formula, symmetry, method, remark, ΔEf [eV atom⁻¹]
CaIn2SnBi2, #26, optB88-vdW, doubtful: it includes the strain energy of another functional's geometry, -0.2
SrIrSi, #198, HSE06, doubtful: it includes the strain energy of another functional's geometry, -0.7
Y2Te3, Fddd, PET-OMAD-S (machine-learned potential), -, -1.4
Mg2Hg4Se5S, #1, optB88-vdW, doubtful: it includes the strain energy of another functional's geometry, -0.5
In3Bi3Te5Se, #8, PBEsol, -, -0.2
Mg8Pt2Ni, #12, r2SCAN, -, -0.4
Ta2TiCr3P3, Amm2, PBEsol, -, -0.9
LuAlH5F, I4mm, PBEsol, -, -0.7